Computed values

O vacancy in the interfacial region of orthorhombic HfO2(100) on amorphous SiO2, at a depth of 2.1 Å in amorphous SiO2 from interface 2, 2-fold coordinated by Si by HSE (remark: one site in one model; a metastable level; this method missed its lab check; includes rebonding) => vertical level above valence band of orthorhombic HfO2 (charge +1 to 0) 2.62 eV, relaxation energy after the vertical transition (charge +1 to 0) 2.05 eV, mass-weighted displacement ΔQ between the charge states (+1/0) 3.2 amu^½ Å